Calculated properties

| Formula | System | Theory | Remark | Segregation energy from a substitutional site in bulk Cu (negative if bound) [eV] |
|---|---|---|---|---|
| Mo at the coincidence interface of Cu(111) with N-terminated TiN(111) | substituting on the most compressed Cu site, one solute atom per 0.66 nm², matched at 4:3 surface cells, rotated by 30°, TiN strained by -2.4% and -2.4% | r²SCAN | not checked against measurements; an idealized interface, with no sites tried inside the TiN; the two sides sheared, so it depends on the coverage | 0.45 |
| silicon at the Σ19 (331)[1-10] symmetric tilt grain boundary in face-centered cubic copper | Cu substitutional site, 1.1 Å off the boundary plane, 1 solute/1.11 nm² | r²SCAN | this method missed its lab check | -0.21 |